At the r²SCAN level, Ca3YLu2Ni6 (Cmmm) shows a DOS near EF (about ±0.4 eV) of 0.581 states/eV per atom.
According to r²SCAN, In₆Sb₃Te₂Se (C2/m) has a DOS near EF (about ±0.4 eV) of 0.331 states/eV per atom.
At the HSE level, InGa₅PBi₅ (P3m1) shows a DOS near EF (about ±0.4 eV) of 0.076 states/eV per atom.
At the HSE level, intermetallic CaMgAg₂Zn (F222) shows a DOS near EF (about ±0.4 eV) of 0.398 states/eV per atom and a frequency of the highest optical mode at Γ in the computed cell of 225.4 cm⁻¹.
At the GGA-PBEsol level, HfNb₂C₃ (hafnium niobium carbide) (P3̄m1) shows a DOS near EF (about ±0.4 eV) of 0.279 states/eV per atom.
At the r2SCAN+SOC level, HfRuSb (hafnium ruthenium antimonide) (F4̄3m) shows a DOS near EF (about ±0.4 eV) of 0.998 states/eV per atom.
At the optB88-vdW level, intermetallic Zr₆Ta₃Ir₂Rh (Cmmm) shows a DOS near EF (about ±0.4 eV) of 0.899 states/eV per atom.
According to optB88-vdW, Nb₂Ni₄Al₃Ge₃ (niobium nickel aluminum germanide) (I4/mmm) (under 10 GPa pressure) has a DOS near EF (about ±0.4 eV) of 0.339 states/eV per atom.